| Compound | Space group | Functional | Result |
|---|---|---|---|
| Ti12NiAl6Si17 | Amm2, no. 38 | PBEsol | enthalpy of formation -0.61 eV per atom |
| Ag14Sb12O37 | R-3, no. 148 | r2SCAN | atomic volume 13.4 Å3/atom |